Task: estimate the PBE result for the (110) surface plane of chalcopyrite MgSiN2 (9.8 Å thick film).
Answer: IP 5.30 eV

Q: What does SevenNet-0 (machine-learned potential) give for the (10-10) surface plane of FePd (P6_3/mmc, hexagonal) (9.3 Å thick film)?
A: The γ_surf is 1.35 J m-2.

Q: What does PBE0@PBE give for ZnTe?
A: The calculated min. direct gap is 2.915 eV.
Experiment gives it a band gap of 2.25 eV (cubic, 300 K).

Q: What does PBEsol give for a neutral O interstitial (O_i) in BaPbTi2O6 (Pmm2, orthorhombic) (30-atom supercell)?
A: The largest host-atom relaxation distance is 0.491 Å.